| Crystal | Method | Remark | Thermochemical threshold energy at 0 K [eV] |
|---|---|---|---|
| gas-phase dissociative ionization e⁻ + CrO2(NMe2)2 → CrO2(NMe2)⁺ + NMe2 + 2 e⁻ | B2GP-PLYP-D3(BJ)//ωB97X-D3(BJ) | not checked against measurements; the double hybrid and the other functionals disagree | 14.67 |
| gas-phase dissociative ionization e⁻ + BCl3(NMe3) → BCl3⁺ + NMe3 + 2 e⁻ | CCSD(T)//ωB97X-D3(BJ) | not checked against measurements | 12.96 |